With DD-RSH-CAM, we obtain for tantalum incorporated on the aluminum sublattice (Ta_Al) in AlGa3P4 (P-43m, no. 215) (ordered alloy) a d_min(Ta–P), q = +2 of 2.40 Å, a magnitude of the Ta displacement from its lattice site for defect charge +2 of 0.02 Å, a d_min(Ta–P), q = 0 of 2.43 Å, a magnitude of the Ta displacement from its lattice site for defect charge 0 of 0.01 Å, a d_min(Ta–P), q = -1 of 2.43 Å and a magnitude of the Ta displacement from its lattice site for defect charge -1 of 0.10 Å. Calculations on a tantalum interstitial (Ta_i) in AlInP2 (P-4m2, no. 115) with r2SCAN yield a d_min(Ta–P), q = +4 of 2.39 Å, a d_min(Ta–Al), q = +2 of 2.68 Å, a d_min(Ta–Al), q = +1 of 2.65 Å, a d_min(Ta–Al), q = 0 of 2.66 Å and a d_min(Ta–Al), q = -1 of 2.62 Å.